Computed values

formula, system, theory, remark, result
outward diffusive transport of F at the mixed Al–Sc termination of Al3Sc(111), "F areal density 1.1 nm⁻², from the energetically preferred site 2.15–4.3 Å below the surface to that in the top 2.15 Å", r2SCAN+rVV10 + harmonic transition-state theory on rescaled rev-vdW-DF2 geometries and vibrations, not checked against measurements, decimal logarithm of the rate constant k in reciprocal seconds at 200 °C 11.5; decimal logarithm of the rate constant k in reciprocal seconds at 300 °C 11.7; decimal logarithm of the rate constant k in reciprocal seconds at 400 °C 11.8
twin boundary on (21-34) in hcp Re, -, DFT (r2SCAN), not checked against measurements, separation energy 5.88 J/m^2
gas-phase dissociative ionization e⁻ + FeCpH → FeCp⁺ + H + 2 e⁻, -, r2SCAN-D4//ωB97X-D3(BJ), not checked against measurements, thermodynamic threshold energy at 0 K 9.76 eV
amorphous In-Zn-O with In:Zn = 2:1, "In atom (bonded to 6 O; 3.60 Å from the defect) at interstitial H (charge -1; as H on metal; nearest metals Zn at 1.7 Å, In at 2.0 Å, Zn at 2.7 Å, In at 2.8 Å and In at 3.2 Å)", LAK on r2SCAN geometries, "such values missed their lab check, which had only other elements; a learned potential made the glass; usually not the lowest form at this charge", nuclear quadrupole interaction constant C_Q(¹¹⁵In) -166 MHz
"P21/c-phase Hf0.5Zr0.5O2 with 3.12% of cation sites La, 3.12% of cation sites Ga and 1.56% of O sites vacant to compensate charge", "fully relaxed, single Hf15Zr15LaGaO63 SQS", r2SCAN+rVV10, not checked against measurements, one third of the trace of the optical dielectric tensor 4.70
SiMe3(NHSiMe3) adsorbed on bare Co(0001), "undissociated, 0.68 molecules/nm²", r2SCAN+rVV10, "this method missed its lab check; at best metastable, as a reacted form is lower in r2SCAN+rVV10", "energy of adsorption, negative when adsorption is favorable -0.80 eV"
a shorted capacitor of tetragonal (P4mm) KNbO3 (001) between Pt(001) electrodes, "17 cation planes thick, ending in NbO2, fcc Pt strained to fit the film, abrupt single-domain model", RPBE on r2SCAN+rVV10 geometries, "the same calculation in HSE06 missed its lab check; sensitive to the k-mesh; carriers spilled into the film in r2SCAN+rVV10, so barriers and fields reflect a pinned band edge, not the interface", electron Schottky barrier height with polarization pointing away from the interface -0.01 eV; electron barrier height for polarization directed toward the interface -0.47 eV; Schottky barrier for holes Φ_Bp (P away from the contact) 1.65 eV; φ_Bp at the interface where P points from the film into the electrode 2.11 eV
F_O defect in melt-quenched amorphous InGaZnO4 (quench rate: 270 K/ps), "mean over sites, Fermi level at the conduction band minimum, against ½F2 and ½O2", HISS, a learned potential made the glass; not checked against measurements, E^f (q = +1) -0.34 eV